Calculations on an adlayer of RhCp on Rh(211) (1.07 nm² cell) with optB88-vdW//rev-vdW-DF2 (remark: not checked against measurements; at best metastable in rev-vdW-DF2; a forced packing, past saturation) yield an average formation energy per adsorbed species at 4.7 per square nanometre, referred to solid rhodium and the gases CH₄ and H₂ of 5.38 eV.
With optB88-vdW//rev-vdW-DF2, we obtain for CHC adlayer on the Ru(0001) surface (1.02 nm² of surface per periodic cell) an E_form per adsorbate (mean, 7.9 nm⁻², reference states CH₄(g), H₂(g)) of 2.72 eV.
With r²SCAN+rVV10//rev-vdW-DF2, we obtain for an adlayer of CN on Si-terminated Mo3Si(110) (1.35 nm² cell) (remark: not checked against measurements; the surface itself rearranges; at best metastable in rev-vdW-DF2; may be far too high, as forms that rebuild the surface were set aside) an integral formation energy per adsorbate at 13.3 nm⁻² coverage, vs. CH₄(g), NH₃(g) and H₂(g) of 3.29 eV.
With rev-vdW-DF2, we obtain for an adlayer of CN on Si-terminated tetragonal MoSi2(112) (1.24 nm² cell) (remark: not checked against measurements; the surface itself rearranges; may be far too high, as forms that rebuild the surface were set aside) an integral formation energy per adsorbate at 11.3 nm⁻² coverage, vs. CH₄(g), NH₃(g) and H₂(g) of 2.81 eV.
With RPBE//rev-vdW-DF2, we obtain for an adlayer of atomic Al on Mo(111) (1.2 nm² cell) (remark: not checked against measurements; at best metastable in rev-vdW-DF2) a mean energy of formation per adsorbate from Al(s) at 17.5 per nm² of -0.66 eV.
Calculations on a layer of atomic fluorine adsorbed on silicon-terminated C49-TiSi₂(021) (cell axes ordered a < c < b) (1.36 nm² of surface per periodic cell) with RPBE//rev-vdW-DF2 (remark: not checked against measurements; the surface itself rearranges; lies above a mixture of thinner and denser layers in rev-vdW-DF2) yield an average formation energy per adsorbate at a coverage of 7.4 nm⁻², relative to gas-phase F₂ of -3.71 eV.
With rev-vdW-DF2, we obtain for SiH adlayer on the Ir(111) surface (1.03 nm² of surface per periodic cell) an E_form per adsorbate (mean, 12.6 nm⁻², reference states SiH₄(g), H₂(g)) of -1.35 eV and an E_form per adsorbate (mean, 15.5 nm⁻², reference states SiH₄(g), H₂(g)) of -0.81 eV.
Calculations on SiH₃ overlayer on Ti₅Si₃(0001) with both Si and Ti exposed (1.44 nm² of surface per periodic cell) with r²SCAN+rVV10//rev-vdW-DF2 (remark: not checked against measurements; run without spin, with rev-vdW-DF2's change with spin added) yield an E_form per adsorbate (mean, 4.2 nm⁻², reference states SiH₄(g), H₂(g)) of -1.42 eV and an E_form per adsorbate (mean, 5.6 nm⁻², reference states SiH₄(g), H₂(g)) of -1.17 eV.
With rev-vdW-DF2, we obtain for HCOO adlayer on the Co(0001) surface (0.85 nm² of surface per periodic cell) (remark: not checked against measurements) an integral formation energy per adsorbate at 8.2 nm⁻² coverage, vs. H₂O(g), CH₄(g) and H₂(g) of 1.19 eV, an integral formation energy per adsorbate at 9.4 nm⁻² coverage, vs. H₂O(g), CH₄(g) and H₂(g) of 1.46 eV and an integral formation energy per adsorbate at 10.6 nm⁻² coverage, vs. H₂O(g), CH₄(g) and H₂(g) of 1.70 eV.
Calculations on an adlayer of atomic H on Ni/Si-terminated NiSi(010) (axes b < a < c) (1.16 nm² cell) with rev-vdW-DF2 (remark: not checked against measurements; the surface itself rearranges; at best metastable in rev-vdW-DF2; may be far too high, as forms that rebuild the surface were set aside) yield an average formation energy per adsorbate at a coverage of 20.8 nm⁻², relative to gas-phase H₂ of -0.06 eV.
With rev-vdW-DF2, we obtain for γ-TiAl(110) (Al termination) with a NH₂ adlayer (1.37 nm² of surface per periodic cell) (remark: not checked against measurements; at best metastable in rev-vdW-DF2; a forced packing, past saturation) an E_form per adsorbate (mean, 17.5 nm⁻², reference states NH₃(g), H₂(g)) of -0.06 eV.
With r²SCAN+rVV10//rev-vdW-DF2, we obtain for an adlayer of NiCp on Ni-terminated δ-Ni2Si(100) (axes b < a < c) (1.57 nm² of surface per periodic cell) (remark: not checked against measurements) an average formation energy per adsorbed species at 5.7 per square nanometre, referred to solid nickel and the gases CH₄ and H₂ of 6.50 eV.
With rev-vdW-DF2, we obtain for NH overlayer on CoSi₂(110) with both Co and Si exposed (1.21 nm² of surface per periodic cell) (remark: not checked against measurements; the surface itself rearranges; at best metastable in rev-vdW-DF2) an E_form per adsorbate (mean, 12.4 nm⁻², reference states NH₃(g), H₂(g)) of -0.24 eV.
Calculations on a layer of Ti adatoms on the Si-terminated TiSi(210) surface (b < c < a setting) (0.97 nm² of surface per periodic cell) with rev-vdW-DF2 (remark: not checked against measurements) yield a mean energy of formation per adsorbate from Ti(s) at 1.0 per nm² of 1.12 eV and a mean energy of formation per adsorbate from Ti(s) at 16.4 per nm² of 0.25 eV.
Calculations on the CH₃C overlayer on ZrSi₂(021) (Si termination, c < a < b) (0.92 nm² of surface per periodic cell) with r²SCAN+rVV10//rev-vdW-DF2 (remark: not checked against measurements) yield an E_form per adsorbate (mean, 1.1 nm⁻², reference states CH₄(g), H₂(g)) of 1.62 eV, an E_form per adsorbate (mean, 2.2 nm⁻², reference states CH₄(g), H₂(g)) of 1.63 eV, an E_form per adsorbate (mean, 3.3 nm⁻², reference states CH₄(g), H₂(g)) of 1.64 eV, an E_form per adsorbate (mean, 4.4 nm⁻², reference states CH₄(g), H₂(g)) of 1.81 eV, an E_form per adsorbate (mean, 5.5 nm⁻², reference states CH₄(g), H₂(g)) of 1.94 eV and an E_form per adsorbate (mean, 6.6 nm⁻², reference states CH₄(g), H₂(g)) of 2.04 eV.
With RPBE//rev-vdW-DF2, we obtain for an adlayer of dmap on Al/Ni-terminated NiAl(110) (1.64 nm² cell, dmap: 1-dimethylamino-2-propoxide) (remark: not checked against measurements; the surface itself rearranges; at best metastable in rev-vdW-DF2; a forced packing, past saturation) an average formation energy ΔE_form per adsorbed species at 4.9 adsorbates/nm², with gaseous CH₄, H₂O, NH₃ and H₂ as references of 7.14 eV.
With r²SCAN+rVV10//rev-vdW-DF2, we obtain for an adsorbate layer of CN on TaSi₂(101̄2) with Si termination (1.53 nm² of surface per periodic cell) (remark: not checked against measurements) an integral formation energy per adsorbate at 0.7 nm⁻² coverage, vs. CH₄(g), NH₃(g) and H₂(g) of 2.26 eV, an integral formation energy per adsorbate at 2.6 nm⁻² coverage, vs. CH₄(g), NH₃(g) and H₂(g) of 2.20 eV, an integral formation energy per adsorbate at 3.9 nm⁻² coverage, vs. CH₄(g), NH₃(g) and H₂(g) of 2.25 eV and an integral formation energy per adsorbate at 6.5 nm⁻² coverage, vs. CH₄(g), NH₃(g) and H₂(g) of 2.54 eV.
Calculations on copper (111) substrate carrying an adsorbed layer of atomic nitrogen (0.9 nm² of surface per periodic cell) with r²SCAN+rVV10//rev-vdW-DF2 (remark: the surface itself rearranges) yield an average formation energy per adsorbate at a coverage of 4.4 nm⁻², relative to gas-phase N₂ of 0.63 eV and an average formation energy per adsorbate at a coverage of 6.7 nm⁻², relative to gas-phase N₂ of 0.81 eV.
Calculations on C₂H₅ adlayer on the Ni(111) surface (0.85 nm² of surface per periodic cell) with r²SCAN+rVV10//rev-vdW-DF2 (remark: not checked against measurements; a forced packing, past saturation) yield an E_form per adsorbate (mean, 9.4 nm⁻², reference states CH₄(g), H₂(g)) of 1.93 eV and an E_form per adsorbate (mean, 10.6 nm⁻², reference states CH₄(g), H₂(g)) of 2.25 eV.